DFT results

PET-OMAD-S (machine-learned potential) predicts that the Mo_Ti defect (next to 8 Al and 4 Ti) in Al2 In1 Ti3 (P4/mmm, No. 123) (site fraction 1/12) has a substitutional energy of 0.55 eV.
hybrid DFT (HSE06) gives the O_S defect (5-fold site) in S4 Sc3 (P-1, No. 2) (site fraction 1/16) (remark: doubtful: this method may have relaxed the cell to another structure than the given one) a substitutional energy of -1.05 eV.
PET-OMat-S (machine-learned potential) predicts that the Au_Ag defect (6-fold site) in Ag5 Se4 (I4/m, No. 87) (site fraction 1/15) has a substitutional energy of 0.15 eV.
DFT (LDA) gives the Pb_Al defect (site 2 of 6) in Ag1 Al6 Cu3 (P3m1, No. 156) (site fraction 1/18) (remark: doubtful: it includes the strain energy of another functional's geometry) a substitutional energy of 1.21 eV.